Calculations on rhombohedral GdIBr (R3m, #160) with r2SCAN yield a theoretical band gap of 0.51 eV.

Calculations on tetragonal AlZn₄AgNi₄ (P4/m, #83) with r2SCAN+rVV10 yield a magnetic moment of 0.00 μB/atom.

With r2SCAN, we obtain for CoRu2 (R-3m) a formation energy of 0.08 eV/atom.

Calculations on monoclinic TaCoO₄ (P2₁/c, #14) with r2SCAN+U+rVV10 yield a magnetic moment of 0.00 μB/atom.

Calculations on monoclinic RuSi₃ (P2₁, #4) with r2SCAN yield a magnetic moment of 0.00 μB/atom.

With r2SCAN, we obtain for the (106) surface of Ag2Th2N2TeSe (P4/nmm) (remark: may be polar) a surface energy of 0.85 J/m2.

With r2SCAN+U, we obtain for monoclinic In₂Fe₄NaSbO₁₂ (P2₁/c, #14) a largest atomic moment of 3.88 μB, a magnetisation of 0.00 T and a lead of parallel spins over the best other order of -199 meV per magnetic atom.

With r2SCAN, we obtain for triclinic Sn₄Sc₃B (P-1, #2) a density of 5.91 g/cm³, an energy above competing phases of 115 meV/atom, a cohesive energy of 4.41 eV/atom and a states at Fermi level of 0.55 per eV per atom.

Calculations on SrMnSi2O6 (C2/c) with r2SCAN+U yield a theoretical least direct gap of 3.98 eV.

With r2SCAN+rVV10, we obtain for monoclinic GaGeO₂ (C2/m, #12) (spin-restricted) a density of 4.74 g/cm³ and a cohesive energy of 4.68 eV/atom.

With r2SCAN+rVV10, we obtain for monoclinic Cu₃TiP₂ (P2₁/c, #14) a volume of 13.1 Å³/atom.

Calculations on tetragonal GaMn₆Ge (I-4m2, #119) with PBEsol yield a formation energy of 0.01 eV/atom.